Within r²SCAN, a monoclinic YScMn2CSi2(010) slab (Cm) (d_slab = 7.4 Å) is found to have an average nearest-neighbor distance of 2.143 Å, a distance between the top and bottom atomic planes of the slab of 5.771 Å and a minimum nearest-neighbour distance of 1.823 Å.